Within r²SCAN, the Si-Si pair (Si on Cu's site) in Cu (Fm-3m) (108-site supercell, 5.08 Å apart, on lattice sites 5.05 Å apart, sharing 1 host neighbour) is found to have a change in the relaxation volume on pairing of -0.2 Å³, a largest displacement of a host atom of 0.03 Å, a Bader charge of Si of 0.11 e, a shortest Si-Cu distance of 2.51 Å and a displacement of Si off the lattice site of 0.01 Å.